Computed values

According to r2SCAN+rVV10, SnS-type SiGeSe2 monolayer, SiSe side up and GeSe side down (second-lowest form kept from a search in a 2×2 cell, on the polar form's lattice, space group P1) (remark: not checked against measurements; the gap closes away from the polar form, so it's sensitive to the k-mesh; only roughly relaxed, and may have returned to the polar or another known form) has an energy relative to the polar form of -5.00 meV per 4-atom cell.